First-principles data

Compound & Space group & System & Functional & Remark & Result \\
\hline
SiH$_2$Cl$_2$ on GaN(0001) where each top Ga atom carries either NH$_2$ (three in four) or NH$_3$ (one in four) & - & molecular adsorption, coverage 0.95 nm⁻² & RPBE-D3//r2SCAN+rVV10 & not checked against measurements; the slab has an unscreened polarization field & E$_{ads}$ (negative for stable adsorption) -0.36 eV \\
a-Si$_3$N$_4$ with 4.3 NH$_2$/nm² and 4.3 NH/nm² & - & reaction N-H* + AsH3 → N-AsH2* + H2, lateral cell area: 1.16 nm² & r2SCAN+rVV10 & not checked against measurements; its edge-sharing tetrahedra may be unusually reactive; one patch of a glass that a learned potential made; the slab has a lower form & final-state energy with products adsorbed, relative to reactants at infinite separation 0.31 eV; ΔE$_r$ for non-interacting reactants going to non-interacting products 0.41 eV; E$_{des}$ of the gaseous product 0.10 eV \\
the (10-14) twin boundary in corundum Al2O3 & - & - & HSE06 & not checked against measurements & GB energy 1.942 J/m2 \\
CoCp(CO)2 adsorbed on amorphous SiO2 with 4.1 OH per nm² & - & molecular adsorption, coverage 0.69 nm⁻² & r2SCAN+rVV10 & one small patch, and a learned potential made the glass; the surface is metastable, as it has a lower form & Bader net charge on the adsorbed molecule or its fragments 0.05 e; vacuum level shift ΔE$_{vac}$ due to adsorption 0.14 eV \\
gas-phase dipolar dissociation e⁻ + Mg(SH) → Mg⁺ + SH⁻ + e⁻ & - & - & r2SCAN-D4//ωB97X-D3(BJ) & not checked against measurements & reaction threshold energy from thermochemistry at 0 K 7.41 eV \\
Ge(100)-(2×1), with one OH and one H on each dimer, and every OH on the same side of the row & - & band of the Hf-Cl stretch of Cl bonded to Hf (the lower in wavenumber of 2 such; one mode per cell) at the reacting site after the step O-H* + HfCl4 → O-HfCl3* + HCl, 1.3 nm² cell & PBEsol & not checked against measurements; the product may have lower forms & infrared intensity per cell for polarization perpendicular to the surface 1.1 km/mol \\
a-InGaZnO (In:Ga:Zn = 2:1:1) & - & O atom (bonded to 3 In and 1 Ga; 2.90 Å from the defect) at an O vacancy holding one H (charge -1; as H on metal; the missing O was bonded to 3 In and 1 Zn; nearest metals Ga at 1.6 Å, In at 1.7 Å, In at 2.4 Å, Zn at 3.0 Å and In at 3.6 Å) & r²SCAN & such values missed their lab check; a learned potential made the glass; metals trap two of the electrons, and in HSE06 such forms are almost never as stable as charge +1 & ¹⁷O quadrupolar coupling constant C_Q 2.54 MHz; quadrupolar asymmetry 0.49 \\
bare Mo(110) facet & - & reaction WCl5 → WCl4* + Cl* (dissociative adsorption), 1.12 nm² slab cell & rev-vdW-DF2//r2SCAN+rVV10 & not checked against measurements & reaction energy from separated reactants to product -6.04 eV; ΔE$_{rxn}$ from the separated reactants to the product, at the most favourable site found -6.89 eV \\
reaction TiCpCl3(g) + 3 Al(CH3)3(g) → TiAl(s) + AlCp(g) + AlCl3(g) + 9/4 C2H4(g) + 9/2 CH4(g) & - & - & r2SCAN+rVV10//rev-vdW-DF2 & this method missed its lab check, putting depositions too far uphill & reaction energy (electronic) 1.49 eV; Gibbs reaction energy at 200 °C, all gases at 1 bar each -0.69 eV; Gibbs reaction energy at 300 °C, all gases at 1 bar each -1.14 eV; Gibbs reaction energy at 400 °C, all gases at 1 bar each -1.56 eV \\
a-InGaZnO (In:Ga:Zn = 2:2:1) & - & O atom (bonded to 1 In, 2 Ga and 1 Zn at 1.88 to 2.28 Å), defect-free, melt-quenched sample 3 & HSE06 on r2SCAN geometries & such values missed their lab check; a learned potential made the glass & ¹⁷O quadrupolar coupling constant C_Q 3.05 MHz \\
wurtzite beryllia & - & Li$_\text{i}$ center, charge state +1, free-carrier scattering neglected, defect concentration 1 × 10²⁰ cm⁻³, directionally averaged & PBEsol (partly with r2SCAN force constants) + T-matrix and Boltzmann transport & the same calculation in r2SCAN missed its lab check on dopants that give free carriers; the defect's scattering is probably a little low & loss of lattice thermal conductivity (LTC) at 300 K 32 %; additional thermal resistivity at 300 K 1.3 m K/kW \\
SrSn$_3$ & R$\bar{3}$m & relaxed using the r2SCAN functional & r2SCAN + spin-orbit coupling & - & G/A (ballistic) across (0001) 0.258 ×10¹⁵ S/m²; G/A (ballistic) across (10$\bar{1}$0) 0.246 ×10¹⁵ S/m²; G/A (ballistic) across (11$\bar{2}$0) 0.249 ×10¹⁵ S/m²; G/A (ballistic) across (10$\bar{1}$1) 0.246 ×10¹⁵ S/m² \\
AlSb (aluminum antimonide) & F$\bar{4}$3m & thallium replacing aluminum at the intrinsic stacking fault on the (111) plane, q = 0 & PBEsol on rescaled r2SCAN geometries (VASP) & not checked against measurements & E$_{seg}$ at the site nearest the fault plane, negative for binding -0.010 eV \\
reaction Ir(acac)3* → Ir(CH3C(O)CC(CH3)O)(acac)2* + H* on Ir(111) precovered with 15.5 Si per nm² & - & 1.61 nm² cell, acac: acetylacetonate & RPBE//rev-vdW-DF2 & an adsorbed state may be short-lived & activation barrier for the back reaction starting from separately adsorbed products 1.44 eV \\
a-HfO$_2$ slab with 6.7 surface OH per nm² & - & reaction O-H* + MoO2Br2 → O-MoO2Br* + HBr, lateral cell area: 1.19 nm² & r2SCAN+rVV10 & one patch of a glass that a learned potential made & product-state length of the newly formed Mo–O bond 1.79 Å \\
two-atom system of uncharged Al and Ga in free space & - & lowest electronic state found, head-on collision, vs. center-of-mass energy & scalar-relativistic MP2 & not checked against measurements & apsis of the collision at 1 eV 1.842 Å; apsis of the collision at 3 eV 1.707 Å; apsis of the collision at 10 eV 1.469 Å; apsis of the collision at 30 eV 1.184 Å; apsis of the collision at 100 eV 0.898 Å; apsis of the collision at 300 eV 0.684 Å \\
CH$_3$N* dissociation into CH$_3$* and N* on the Si-terminated C49-TiSi$_2$(021) surface (a < c < b) & - & - & optB88-vdW//rev-vdW-DF2 & the same calculation in rev-vdW-DF2 missed its lab check & E$_{TS}$ − E$_{IS}$, with the adsorbed reactant as initial state 1.83 eV \\
MgIn & P4/mmm & relaxed using the r2SCAN functional & r2SCAN + spin-orbit coupling + Boltzmann transport with a constant relaxation time & the same calculation in r2SCAN missed its lab check on Hall coefficients for a constant mean free path; the mean Hall coefficient's sign depends on the scattering that is assumed & 295 K ordinary Hall coeff. (low field, B along a, − for electrons, + for holes) -0.299 ×10⁻¹⁰ m³/C; normal Hall coefficient at 295 K in a weak magnetic field parallel to c (negative for n-type conduction) -0.068 ×10⁻¹⁰ m³/C; orientation-averaged normal Hall coefficient at 295 K (low field, negative for n-type conduction) -0.222 ×10⁻¹⁰ m³/C \\
amorphous oxide of Ga and Zn in the atomic ratio 1:2 & - & O atom (bonded to 2 Ga and 2 Zn; 3.85 Å from the defect) at interstitial H (charge -1; as a hydroxyl; nearest metals Zn at 2.3 Å, Zn at 2.4 Å, Ga at 2.6 Å, Ga at 2.6 Å and Ga at 2.9 Å) & LAK on r2SCAN geometries & such values missed their lab check; a learned potential made the glass; metals trap two of the electrons, and in HSE06 such forms are almost never as stable as charge +1 & ¹⁷O quadrupolar coupling constant C_Q 1.98 MHz \\
gaseous MoF5(OMe) & - & - & PBE0-D3(BJ) & - & molecular dipole moment 4.73 D; ε$_{HOMO}$ -10.47 eV; computed frontier orbital energy gap 5.83 eV; ZPE 142.8 kJ mol⁻¹; absolute entropy at 298 K (standard state) 415 J/(mol K); ω of the strongest IR band (harmonic) 716 cm⁻¹ \\
the gas-phase protolysis TiBr4 + HN(CH3)2 → Ti(N(CH3)2)Br3 + HBr & - & - & ωB97X-D3(BJ) & - & entropy change from separated reactants to the transition state on the singlet potential energy surface at 298 K and 1 bar -148.6 J/(mol K); ZPE contribution to ΔH‡ relative to the separated reactants on the singlet surface -13.8 kJ mol⁻¹ \\
Al & Fm-3m & Cu-H pair (Cu on Al's site and interstitial H), 108-site supercell, 1.80 Å apart, sharing no host neighbours, H beside 3 Al & r²SCAN & - & shortest H-Al interatomic distance 1.88 Å \\
intermediate in the aqueous cleavage of the Si-Si bond of Si(SiH3)3-SiH3 (a cluster model of silicon) by F⁻ & - & 3 further explicit waters, etchant at 1 mol/L, direct path with no adduct; at this point: with the bond broken and a new group on the center & ωB97M-V/SMD//B3LYP-D4 & - & WBI of the Si–Si bond to the leaving group 0.06; IAO charge on the central Si atom 0.47 e; IAO charge q(Si) of the leaving atom -0.22 e; Si-F WBO (newly formed bond) 0.51 \\
a-InGaZnO (In:Ga:Zn = 1:4:1) & - & Ga atom (neighbours O at 1.88, 1.95, 1.96 and 2.17 Å; H at 1.58 Å; nearest metal Ga at 3.06 Å; 1.58 Å from the defect) at an O vacancy holding one H (charge +1; as H on metal; the missing O was bonded to 1 In and 2 Ga; nearest metals Ga at 1.9 Å, In at 2.5 Å, Ga at 2.9 Å, Ga at 2.9 Å and Ga at 3.3 Å) & LAK on r2SCAN geometries & such values missed their lab check; a learned potential made the glass & ⁷¹Ga quadrupolar coupling constant C_Q -20.3 MHz; quadrupolar asymmetry 0.89 \\
ZnInGaO$_4$ (indium gallium zinc oxide) & R3m & Na$_\text{Zn}$ center, modeled as ordered, net charge -1 per defect, ignoring phonon scattering by free carriers, mean over all directions & r2SCAN + T-matrix and Boltzmann transport & this method missed its lab check on dopants that give free carriers; the defect's scattering is probably a little low; the change in the bonds probably reaches beyond the atoms calculated; the real, disordered material conducts heat much less well & concentration of defects at which the phonon thermal conductivity at 300 K falls by 10% 1.4e+20 cm⁻³ \\
IrAl & Pm$\bar{3}$m & neutral v$_\text{Ir}$ center, μ_Ir taken from the elemental phase & r2SCAN+rVV10 on rescaled r2SCAN geometries & not checked against measurements; the real crystal is probably full of vacancies, unlike this ideal one & defect formation enthalpy ΔH$_f$ 0.7 eV \\
clean GaP(001)-2×4 with mixed dimers & - & reaction As4(g) → As4* (adsorption of a growth species), 2.36 nm² cell & rev-vdW-DF2//r2SCAN+rVV10 & not checked against measurements & adsorption energy (negative if bound) -0.83 eV \\
gaseous AlEt & - & name: ethylaluminium & ωB97M-V//ωB97X-D3(BJ) & - & vertical IE 7.53 eV; adiabatic ionization potential 7.42 eV \\
bixbyite indium(III) oxide & - & C$_\text{O}$–C$_\text{O}$, charge +2, C2 symmetry, atom: one of the defect's two C, with 1 C and 2 In as neighbours & r²SCAN & - & on-site force constant along the stiffest axis (all other atoms fixed) 78.8 eV/Å²; second-largest eigenvalue of the single-atom Hessian (all other atoms frozen) 8.98 eV/Å²; lowest eigenvalue of the single-atom Hessian (all other atoms frozen) 2.08 eV/Å² \\
a-InGaZnO (In:Ga:Zn = 2:1:2) & - & O atom (neighbours Ga at 1.80 Å (which has 4 O), Zn at 1.91 Å (4 O), Zn at 1.94 Å (4 O); 3.54 Å from the defect) at an O vacancy (charge +2; the missing O was bonded to 1 In and 3 Zn; nearest metals Zn at 1.8 Å, Zn at 2.7 Å, In at 3.1 Å, Zn at 3.5 Å and Ga at 3.6 Å) & r2SCAN with a full core hole & such values missed their lab check; a learned potential made the glass; includes a lasting rearrangement of the glass & change in oxygen K-edge X-ray absorption onset energy from that of the same atom without the defect -0.67 eV; change in oxygen K-edge X-ray absorption centroid energy from that of the same atom without the defect 0.18 eV \\
HfF$_4$ surface with (100) orientation & - & reaction Hf* + 4 F* + 2 Si(CH3)3(OCH3)(g) → Hf vacancy + HfF2(OCH3)2(g) + 2 SiF(CH3)3(g) at a top Hf atom (originally bonded to 6 F), lateral cell area of 1.52 nm² & HSE06-D3(BJ)//r2SCAN+rVV10 & r2SCAN+rVV10 missed its lab check on which materials etch & overall reaction energy, normalized per atom removed 2.92 eV \\
interstitial F in a non-crystalline In-Ga-Zn mixed oxide (In:Ga:Zn = 2:3:1 by moles of metal) & - & fluoride site in the -1 state, F–cation distances 2.14 Å (Zn), 2.20 Å (In), 2.29 Å (In), E$_F$ at the CB edge, vs. ½F$_2$ & DD-PBE0 & a learned potential made the glass; not checked against measurements; one site in one model & formation energy in charge state -1 -3.99 eV \\